r2SCAN gives NiPtCoRu in Pmm2 a magnetization M of 0.42 μ_B/atom.
LDA gives ordered Ge0.875Sn0.125 in P3m1 (+1% biaxial strain in the (0001) plane) a V/N of 23.9 Å³ per atom.
PBEsol gives PbSnGeSi in Pmm2 (+3% biaxial strain in the (001) plane) an a of 4.473 Å, a b-axis lattice constant of 4.480 Å, a length of lattice vector c of 17.94 Å, a density ρ of 5.911 g/cm³, a mean distance to the closest neighbouring atom of 2.679 Å and a shortest center-to-vertex distance in the Pb coordination polyhedron of 2.698 Å.
optB88-vdW predicts that a two-dimensional (2D) nanosheet of TaSnTiS6 has a ΔE_f of -1.01 eV per atom.
r2SCAN predicts that Ge5Si in Imm2 (+0.75% biaxial strain in the (001) plane) has an a of 4.013 Å, a b-axis lattice constant of 12.03 Å, a length of lattice vector c of 5.597 Å, a density ρ of 4.807 g/cm³, a mean distance to the closest neighbouring atom of 2.427 Å and a shortest center-to-vertex distance in the Si coordination polyhedron of 2.409 Å.
MS2 predicts that Pb3GeSn2 in Imm2 has a V/N of 35.6 Å³ per atom.
r2SCAN gives cubic AlLaO3 (+2% biaxial strain in the (111) plane) a computed band gap of 3.88 eV. Experiment gives unstrained AlLaO3 (perovskite) a band gap of 5.6 eV (d-state bandgap).
WC predicts that rutile VO2 in P42/mnm has a DOS within ~0.2 eV of E_F of 0.475 states/eV per atom, a spin polarisation near the Fermi level of 95.18 % and a maximum atom-resolved spin moment of 1.011 μ_B.
SevenNet-l3i5 (machine-learned potential) gives CoMgO2 in Pmmm a maximum zone-centre vibrational frequency of the computational cell of 469.6 cm⁻¹.
PET-OMat-S (machine-learned potential) gives Cr2CdS4 thiospinel (+0.75% biaxial strain in the (001) plane) a lowest zone-centre optic mode frequency (negative when imaginary) of 86.50 cm⁻¹.
SevenNet-l3i5 (machine-learned potential) gives GaAgNi8Zr2 in R3m (-3% biaxial strain in the (0001) plane) a V/N of 12.8 Å³ per atom.
r2SCAN predicts that CdY2P2Br2 in R3m has a V/N of 29.4 Å³ per atom.
PBE predicts that ZrMoO4F2 in Pmmm has a V/N of 16.1 Å³ per atom.
PBE+D3(BJ) predicts that ReMo3S6Se2 in P3m1 (+1.5% biaxial strain in the (0001) plane) has an ε_⊥ (normal to the (0001) plane) of -0.845 %.
PBE predicts that Cd3Hg2Zn2Te7 in R3m (+1.5% biaxial strain in the (0001) plane) has a V/N of 35.2 Å³ per atom.
PBEsol predicts that NiCoGeSi in Pmm2 (-1.2% biaxial strain in the (010) plane) has a longest Ni bond length in the first coordination shell of 2.383 Å and an ε_⊥ (normal to the (010) plane) of 1.478 %.
PBEsol predicts that Ga2PAs in P-4m2 (+0.5% biaxial strain in the (100) plane) has an electron effective mass of 0.06 m_0.
PBEsol gives PbSnSi2O8 in Imm2 an orientationally averaged effective hole mass (harmonic average) of 1.479 m_0.
PBE predicts that HfMn6Sn6 in P6/mmm (no spin) has an energy relative to the FM-initialized state of 511.3 meV per Mn atom.
PET-OMAD-S (machine-learned potential) predicts that NbAg3Se4 in P-42m has a V/N of 24.7 Å³ per atom.
RPBE predicts that ordered Hf0.25Ti0.75O2 in C222 (remark: doubtful) has an orientationally averaged effective hole mass (harmonic average) of 2.815 m_0.
PBE gives CuAu-ordered CuInTe2 in P-4m2 (remark: doubtful: it includes the strain energy of another functional's geometry) a ΔE relative to I-42d of 2.78 meV/atom.
PBEsol predicts that Ga2InSb3 in Imm2 (remark: doubtful: it includes the strain energy of another functional's geometry) has a ΔE_f of -0.09 eV per atom.
rev-vdW-DF2 predicts that ScGe2SbTe5 in P3m1 (-1.2% biaxial strain in the (0001) plane) has a computed direct band gap of 0.428 eV.
SevenNet-l3i5 (machine-learned potential) predicts that Al3YLa2O9 in P-3m1 has a B_0 of 198 GPa.
PBE gives ordered Cd0.5Zn0.5Te in P3m1 (remark: without LO-TO splitting) a highest optical phonon frequency at Γ of 165 cm⁻¹.
PBE predicts that a two-dimensional (2D) nanosheet of GeSSe (remark: without LO-TO splitting) has a highest optical phonon frequency at Γ of 364 cm⁻¹.
SevenNet-0 (machine-learned potential) predicts that ordered Ta0.25Nb0.75C in Pm-3m has a polycrystalline longitudinal sound velocity of 7.232 km s⁻¹, a transverse sound velocity v_t of the polycrystalline aggregate of 3.830 km s⁻¹ and an elastic-constant Debye temperature T_D of 566.6 K.
MACE-MPA-0 (machine-learned potential) gives Sn2GeSiO8 in Cmm2 a B_0 of 200 GPa.
WC gives Sn2Pd2Eu in P4/nmm a maximum atom-resolved spin moment of 6.691 μ_B.
PBE predicts that NbCrCN in R3m has a DOS within ~0.2 eV of E_F of 0.306 states/eV per atom, a Fermi velocity averaged over the Fermi surface of 3.994 10⁵ m/s, a spin polarisation near the Fermi level of -26.40 %, a maximum atom-resolved spin moment of 2.097 μ_B, a polarization-averaged intraband plasma energy of 4.227 eV and a free-carrier plasma energy in the ab plane of 4.680 eV.
PET-MAD-S 1.6 (machine-learned potential) gives B2 LiAu a V/N of 15.0 Å³ per atom.